DFT results

At the rev-vdW-DF2 level, SiCl2N(CH3)2 on Si-terminated CoSi2(111) shows a shortest N–Si bond length between adsorbate and surface of 2.00 Å, a shortest Si–Co bond length between adsorbate and surface of 2.23 Å, a nearest-neighbor distance from adsorbate Si to surface Si of 2.69 Å, a C–N bond length in the adsorbate of 1.49 Å, a N–Si bond length in the adsorbate of 1.89 Å and a longest intra-adsorbate Si-Cl bond length of 2.12 Å.